With revPBE+D3(BJ), we obtain for L10 CuAu (P4/mmm) ((001) biaxial strain, ε = +2%) a density of electronic states g(E) within roughly 0.2 eV on either side of the Fermi level of 0.312 states/eV per atom and a mean Fermi speed of 11.52 10⁵ m/s.

Calculations on Nb2LuLaO8 (C2) with MACE-MPA-0+D3(BJ) (machine-learned potential) yield a B0 of 137 GPa.